Computed values

With RPBE on rescaled rev-vdW-DF2 geometries, we obtain for Pt in place of one N atom in the top plane of the TiN(100) surface (Pt relaxes off the site) (remark: the same calculation in rev-vdW-DF2 missed its lab check on pure metals) an E_sub(Pt_N), references solid Pt and gaseous NH3 − 3/2 H2 of 0.68 eV and an impurity segregation energy, E(this site) − E(same site type 4.3 Å deep) of -4.86 eV.
With HSE06 on r2SCAN geometries, we obtain for an O atom (neighbours Zn at 1.91 Å (which has 4 O), Zn at 1.92 Å (4 O), Zn at 1.95 Å (3 O), Zn at 2.01 Å (4 O); 2.63 Å from the defect) at an O vacancy holding one H (charge +1; as H on metal; the missing O was bonded to 4 Zn; nearest metals Zn at 1.9 Å, Zn at 2.0 Å, Zn at 2.0 Å, Zn at 2.6 Å and In at 3.0 Å) in non-crystalline In-Zn oxide of metal composition In:Zn = 1:5 (remark: such values missed their lab check; a learned potential made the glass) an electric quadrupole coupling constant C_Q of the O-17 nucleus of 1.26 MHz and a quadrupole asymmetry parameter η of 0.52.
Calculations on the reaction O-WF5* + H2Se → O-WF4(SeH)* + HF (co-reactant's ligand exchange; following O-H* + WF6 → O-WF5* + HF; the grafted W is bonded to one O of the surface) on (101) face of α-cristobalite (SiO2) bearing 4.9 single silanols (≡Si–OH) per square nanometre (lateral cell size 1.63 nm²) with transition-state theory on HSE06-D3(BJ)//r2SCAN+rVV10 with a ωB97M-V cluster correction (remark: r2SCAN+rVV10 missed its lab check on barriers; a higher saddle may lie on the way) yield a log_10 r for barrier crossing from the gas phase (r in s⁻¹ per unoccupied site, p = 1 Torr, T = 100 °C) of -10.5, a log_10 r for barrier crossing from the gas phase (r in s⁻¹ per unoccupied site, p = 1 Torr, T = 200 °C) of -8.4, a log_10 r for barrier crossing from the gas phase (r in s⁻¹ per unoccupied site, p = 1 Torr, T = 300 °C) of -6.9, a log_10 r for barrier crossing from the gas phase (r in s⁻¹ per unoccupied site, p = 1 Torr, T = 400 °C) of -5.9, a decadic logarithm of the unimolecular rate constant (s⁻¹) for reaction of the adsorbed complex at 100 °C of -5.6 and a decadic logarithm of the unimolecular rate constant (s⁻¹) for reaction of the adsorbed complex at 200 °C of -2.4.
With r2SCAN+rVV10 on rescaled PBEsol geometries, we obtain for the step along [1-10] on the (110) surface of Ir in Fm-3m (unreconstructed, one layer high, from the vicinal (3 3 -1) surface with terraces 5.8 Å wide) (remark: this method missed its lab check; not converged with the slab's thickness or the k-mesh; the unreconstructed terrace may be unstable against steps) a step formation energy E_step per unit cell along the step of -91 meV and an E_step per unit length of -33.3 meV/Å.
Calculations on BaZrO3 in Pm-3m, cubic (cubic perovskite, uniaxial tension along [100], lateral stresses relaxed) with DFT (r2SCAN) yield an E_strain at tensile strain ε = 1% of 1.3 meV per atom and an E_strain at tensile strain ε = 2.5% of 7.5 meV per atom.
Calculations on Be on Si's site next to Sc on Si's site in 4H-SiC in P63mc (4H polytype, charge 0, spin 1/2, on the quasi-cubic site of Si and the quasi-cubic site of Si, about C1 symmetry, nucleus: Sc with 5 C at 2.12 to 2.91 Å, part of the defect, 3.79 Å from the atom with the most spin) with DD-PBE0 on HSE06 geometries yield a spin-up minus spin-down electron count in the atom's Voronoi cell of 0.030 electrons.
Calculations on C on O's site next to Hf on Zr's site in monoclinic ZrO2 in P21/c (charge -1, spin 1/2, on the O site with 4 Zr at a mean 2.21 Å, about C1 symmetry, nucleus: C with 3 Zr at 2.17 to 2.27 Å and 1 Hf at 2.23 Å, part of the defect and with the most spin) with DD-PBE0 on HSE06 geometries (remark: this charge is never the stable one) yield a ¹³C isotropic hyperfine parameter a_iso of 21.8 MHz, a dipolar ¹³C hyperfine coupling constant T (A∥ = a_iso + 2T) of 58.0 MHz and a spin-up minus spin-down electron count in the atom's Voronoi cell of 0.689 electrons.
With r2SCAN ΔSCF on r2SCAN+rVV10 geometries, we obtain for a surface Mg atom (bonded to 4 O, and to F of the adsorbate; level with the adsorbate-free surface's top heavy atom; one of 3 alike) beside reacted XeF2 (split into Xe (with no bond to the surface) and 2 × F (on Mg)) on bare MgO (100) substrate (areal coverage of 0.71 per square nanometer) (remark: its lab check passed, but had no case like this; other products may be lower) a Mg 2p3/2 binding energy shift relative to the substrate peak of 1.10 eV, an initial-state term of ΔEB(Mg 2p3/2) relative to the substrate line of 0.81 eV and a final-state contribution to the Mg 2p3/2 core-level shift relative to the substrate peak of 0.29 eV.
Calculations on Si_Hf–H_i in m-HfO2 (total magnetization (μB): 1 for q = 0, 0 for q = -1) with DFT (r2SCAN) (remark: one charge is never the lowest (negative U); from an extrapolated curve; such values missed their lab check) yield a Franck–Condon energy EFC in final charge state 0, from the ground-state geometry of initial charge state -1 of 1.90 eV.
Calculations on a Mo_Ge center in tetragonal GeO2 (total magnetization (μB): 1 for q = +1, 2 for q = 0) with HISS (remark: such values missed their lab check) yield a Franck–Condon energy EFC in final charge state +1, from the ground-state geometry of initial charge state 0 of 0.94 eV, a HR factor, q = +1, starting at the q = 0 geometry of 11, an accepting-mode phonon energy ħΩ for charge state +1, along the +1/0 configuration coordinate of 82 meV, a Franck–Condon energy EFC in final charge state 0, from the ground-state geometry of initial charge state +1 of 0.94 eV, a HR factor, q = 0, starting at the q = +1 geometry of 11 and an accepting-mode phonon energy ħΩ for charge state 0, along the +1/0 configuration coordinate of 81 meV.
With r2SCAN+rVV10, we obtain for S adsorbed on clean W(110), coverage 4.7 nm⁻² (A = 0.85 nm² per surface cell) a N_broken (back bonds, per cell) of 0.
With HSE06 on r2SCAN geometries, we obtain for Cr_Ga at the perfect basal screw dislocation in GaN in P6_3mc, hexagonal (Burgers vector 1/3⟨11-20⟩, line along ⟨11-20⟩, core structure: shuffle set, in the middle of a six-membered ring, one defect per 12.7 Å of line) (remark: the same calculation in r2SCAN missed its lab check in Si) a defect–dislocation binding energy at EF = EV + 0.16 eV, positive for attraction of 0.31 eV and a defect–dislocation binding energy at EF = EV + 2.98 eV, positive for attraction of 1.57 eV.
With binary-encounter-Bethe (BEB) theory on G0W0 levels//ωB97X-D3(BJ), we obtain for gaseous 1-C4H8 (name: 1-butene) (remark: not checked against measurements) a Maxwellian electron-impact ionization rate coefficient at Te = 2 eV of 2.2e-16 m³/s, a Maxwellian electron-impact ionization rate coefficient at Te = 3 eV of 1.9e-15 m³/s, a Maxwellian electron-impact ionization rate coefficient at Te = 5 eV of 1.4e-14 m³/s and a Maxwellian electron-impact ionization rate coefficient at Te = 10 eV of 7.5e-14 m³/s.
With rev-vdW-DF2, we obtain for the reaction Rh(CH2CHCH2)(CO)2* → Rh(CH2CHCH2)(CO)* + CO* on Si-terminated MnP-type RhSi(011) (axes b < a < c) precovered with 3.8 CH2CHCH2 per nm² (lateral cell area: 1.58 nm²) (remark: this method missed its lab check on clean surfaces' barriers; the layer has a lower arrangement that the search missed; the layer rearranges into a higher form than its reference, and a lower one may exist) a transition-state energy relative to the adsorbed reactant of 0.32 eV.
With TASK on r2SCAN+rVV10 geometries, we obtain for a shorted capacitor of wurtzite AlN (0001) between Ti-ended TiN(111) electrodes (8 cation planes thick, rock-salt TiN strained to fit the film, abrupt single-domain model, with 1 N added for each outermost cation at its top interface, polarized away from the top interface) (remark: the same calculation in HSE06 missed its lab check; an electrode reconstructed) an electron barrier height for polarization directed away from the interface of 4.68 eV, a conduction-band offset from the electrode Fermi level (P toward the interface) of 3.44 eV, a Schottky barrier for holes ΦBp (P away from the contact) of 1.29 eV and a hole Schottky barrier height with polarization pointing toward the interface of 2.53 eV.
With binary-encounter-Bethe (BEB) theory on G0W0 levels//ωB97X-D3(BJ), we obtain for gaseous Sn(nBu)Cl3 (name: butyltrichlorotin) (remark: this method missed its lab check) a peak electron-impact total ionization cross section (TICS) of 25.1 Å².
With DFT (r2SCAN), we obtain for InAlP2 (P-4m2) doped with germanium to 6.8×10²⁰ cm⁻³ (6.25% of the indium sites) (ordered alloy supercell, periodic charge-neutral doping, pristine r2SCAN lattice constants, SOC not included) (remark: not checked against measurements) a projection of the CBM state onto Ge of 5.0 % and a spin splitting at the bottom of the conduction band (E_minority − E_majority) of 0.023 eV.
With RPBE//rev-vdW-DF2, we obtain for the reaction 1/2 [CoCl2]2(g) + 1/2 Si2H6(g) → Co(s) + SiCl2(g) + 3/2 H2(g) (remark: this method missed its lab check, putting depositions too far uphill) a reaction energy (electronic) of -0.54 eV, a reaction free energy at 200 °C with each gas at 1 bar of -1.39 eV, a reaction free energy at 300 °C with each gas at 1 bar of -1.54 eV and a reaction free energy at 400 °C with each gas at 1 bar of -1.70 eV.
Calculations on a Si atom (in ClH2Si; bonded to 2 H and Cl, and to 2 Cu of the surface) of reacted SiH2Cl2 (split into ClH2Si (on Cu) and Cl (on Cu)) on clean Cu(100) (areal coverage of 0.99 per square nanometer) with RPBE ΔSCF on r2SCAN+rVV10 geometries (remark: not checked against measurements; other products may be lower) yield a vacuum-referenced Si 2p3/2 binding-energy shift (work function of the adsorbate-free surface added) vs. gas-phase SiH2Cl2 (Si bonded to 2 H and 2 Cl) of -3.91 eV.
Calculations on an As vacancy near the interface of Al2O3 on Ga-terminated GaAs(001) (4.7 Å into the GaAs from interface 1, the upper cation-terminated (001) face of GaAs against Al2O3, at a site bonded to 4 Ga) with hybrid DFT (HSE06) (remark: one site in one model; this method missed its lab check) yield an isotropic Ga-69 hyperfine coupling constant of the atom with the largest spin density, charge state +2 of 829.8 MHz.
With DFT (PBEsol), we obtain for the band of the Al-O stretch of OH bonded to two Al (mixed with the rock of CH3 bonded to Si; antisymmetric Si-C stretch of CH3 bonded to Si; one mode per cell) at the reacting site before the step O-SiMe3* + ZnEt2 → O-ZnEt* + SiMe3Et (earlier: SiMe3(NMe2) binds at O-H and loses NMe2 as HNMe2) on hydroxylated α-Al2O3(0001) with a bridging OH density of 15.3 nm⁻² (A_cell = 1.4 nm²) (remark: such values missed their lab check in r2SCAN+rVV10) a harmonic frequency of 634 cm⁻¹.
With r2SCAN+rVV10//rev-vdW-DF2, we obtain for the reaction Co(iPr-dad)2* → Co(iPr-dad)* + iPr-dad* on Co/Si-terminated CoSi(100) precovered with 3.8 I per nm² (1.56 nm² cell, iPr-dad: 1,4-diisopropyl-1,4-diazabutadiene) (remark: the same calculation in rev-vdW-DF2 missed its lab check on clean surfaces' barriers; the energy of spin polarization is rev-vdW-DF2's; the barrier may be too high, as the path starts above the reactants' lowest state; the search may have missed a lower arrangement of the layer; a lower path may have been missed; DFT didn't follow the whole path; the slab's lower magnetic state isn't used) a transition-state energy relative to the adsorbed reactant of 1.44 eV.
With HSE06 on r2SCAN geometries, we obtain for a Ga atom (bonded to 4 O; 3.08 Å from the defect) at an O vacancy holding one H (charge -1; as H on metal; the missing O was bonded to 3 Ga; nearest metals Ga at 1.4 Å, Ga at 1.5 Å, Ga at 2.6 Å, Ga at 2.8 Å and Ga at 3.4 Å) in Ga2O3 with an amorphous structure (remark: such values missed their lab check; a learned potential made the glass; the structure isn't a minimum in HSE06; metals trap two of the electrons) a ⁷¹Ga C_Q of 30.4 MHz.
Calculations on an ordered monolayer of the amine C12H27N (R-NH2 → RNH2*, R = dodecyl) on clean Ag(111) (grafting density 3.97 molecules/nm², 2 per simulation cell) with rev-vdW-DF2 yield a gauche defect count of the molecular tails of 0 per cell, an average number of bonds formed with the substrate of 1 per molecule and an average N–Ag bond length (molecule–surface) of 2.48 Å.